Simulation summary

silver bismuth telluride (No. 166) by Meep, on r2SCAN+rVV10 => wire-grid extinction ratio at 248 nm 5.8 dB, wire-grid transmittance at 248 nm 33 %